| Formula | Symmetry | System | Method | Remark | Result |
|---|---|---|---|---|---|
| InAl3P4 | P-43m, No. 215 | Ta_i, chemically ordered alloy | HSE06 hybrid DFT | - | distance between Ta and its nearest neighbor P in the +4 charge state 2.36 Å; distance between Ta and its nearest neighbor Al in the +2 charge state 2.65 Å; distance between Ta and its nearest neighbor Al in the +1 charge state 2.59 Å; distance between Ta and its nearest neighbor Al in the 0 charge state 2.60 Å; distance between Ta and its nearest neighbor Al in the -1 charge state 2.57 Å |
| α-cristobalite SiO2(101) with 4.9 Q³ silanols/nm² | - | C atom (in a molecule with no bond to the surface; bonded to O and Ru; one of 2 alike) of intact adsorbed RuCpEt(CO)2, adsorbate coverage of 0.61 per nm² | r2SCAN ΔSCF on r2SCAN+rVV10 geometries | its lab check passed, but had no case like this | C 1s BE (vs. E_vac of the adsorbate-free surface, one-point calibration to experiment) 292.95 eV |
| a-InGaZnO (In:Ga:Zn = 3:2:1) | - | O atom (bonded to 1 In and 2 Ga; 2.59 Å from the defect) at an O vacancy holding one H (charge -1; as H on metal; the missing O was bonded to 1 In, 1 Ga and 1 Zn; nearest metals Zn at 1.9 Å, Ga at 1.9 Å, In at 2.2 Å, Ga at 3.2 Å and In at 3.7 Å) | LAK on r2SCAN geometries | such values missed their lab check; a learned potential made the glass; metals trap two of the electrons, and in HSE06 such forms are almost never as stable as charge +1 | ¹⁷O quadrupolar coupling constant C_Q 5.08 MHz |
| 4H-SiC | P63mc, No. 186 | Be_Si-Mg_Si pair, 4H polytype, charge -1, spin 1/2, on the hexagonal site of Si and the hexagonal site of Si, about C1 symmetry, nucleus: C with 1 Be at 1.78 Å, 2 Si at 1.86 Å and 1 Mg at 2.19 Å, 3.6 Å from the atom with the most spin | DD-PBE0 on HSE06 geometries | may be spin-contaminated | ¹³C Fermi contact term a 4.47 MHz; axial component b of the carbon-13 hyperfine tensor (A∥ = a + 2b) 16.4 MHz; N↑ − N↓ in the atom's Voronoi cell 0.173 electrons |